Calculated properties

| compound | system | method | total outer-water charge (IAO) [e] |
|---|---|---|---|
| [Ce(C₁₀H₁₂N₂O₈)(H₂O)₂] in water | dodecahedral, singlet, ligand bound by 2 amine N and 4 carboxyl O; ligand, in any protonation state: ethylenediaminetetraacetate | ωB97M-V/SMD//B3LYP-D4 with 12 explicit outer waters | 0.01 |